Al(N(CH3)2)2(iPr-amd) adsorbed on Al-terminated Ni2Al3(10-11), iPr-amd: N,N'-diisopropylacetamidinate; rev-vdW-DF2; shortest Al(adsorbate)–Al(surface) bond length 2.92 Å; smallest bond length between N of the adsorbate and Al of the surface 1.98 Å; d(Al–C) in the adsorbate 2.41 Å; longest C-C bond length in the adsorbate 1.54 Å; longest Al-N bond length in the adsorbate 2.10 Å; longest C-N bond length in the adsorbate 1.47 Å